DFT results

| Formula | Symmetry | Case | Functional | Bader charge on Sr for defect charge state q = 0 [e] | Bader charge on Sr for defect charge state q = -1 [e] |
|---|---|---|---|---|---|
| ordered Ga0.5Al0.5Sb | P-4m2 | Sr-on-Al substitution, an ordered alloy | r²SCAN+rVV10 | 1.39 | 1.39 |